First-principles data

r2SCAN+rVV10 gives Si(111), with one H on each top Si atom, after adsorbing 3.5 HF per nm² (1.15 nm² cell) (remark: a rebuilt layer, which a real surface needn't reach; from a provisional projection) a mean F-Si ICOHP (added F bonded to 1 Si) of -8.49 eV and a mean F-Si bond order ICOBI (added F bonded to 1 Si) of 0.68.